DFT results

Task: estimate the ωB97M-V/SMD//B3LYP-D4 result for the MoO2(OH)-OMoO2OH cluster model of MoO3 at the second transition state of molybdenum–oxygen bond scission by HF2⁻ in aqueous medium (no further explicit waters, etchant at 1 mol/L, a path on which the metal first binds the new group; at this point: Mo-F forms, Mo-O breaks and H transfer).
Answer: WBI of the Mo–O bond to the leaving group 0.18, IAO partial charge of the central Mo 1.92 e, leaving O atom charge (IAO) -0.74 e and WBI(Mo–F, forming) 0.15